Computed values

HSE06 predicts that the O vacancy (VO) in wurtzite ZnO (charge +1, spin 1/2, about C3v symmetry, nucleus: Zn with 4 O at 1.96 to 2.00 Å, 3.17 Å from the atom with the most spin, mean of 6 alike) (remark: this charge is never the stable one) has a quadrupole coupling constant of ⁶⁷Zn of 4.36 MHz, an asymmetry parameter of the electric-field-gradient (EFG) tensor of 0.74, a Voronoi spin population of the atom of 0.002 electrons, a p-projected spin magnetization within the atom's PAW sphere of 0.001 electrons and an atomic d spin population ρd (PAW sphere) of 0.001 electrons.
r2SCAN on HSE06 geometries predicts that a Zn-on-Ga antisite (ZnGa) in ZnGaInO4 (P2/m, #10) (Ga and Zn ordered in rows, charge +1, spin 1, about Cs symmetry, nucleus: Zn with 5 O at 1.93 to 2.18 Å, part of the defect, 2.07 Å from the atom with the most spin) (remark: a mean over unlike nuclei or directions; the sign means little, as η is near 1) has a quadrupole coupling constant of ⁶⁷Zn of -10.8 MHz.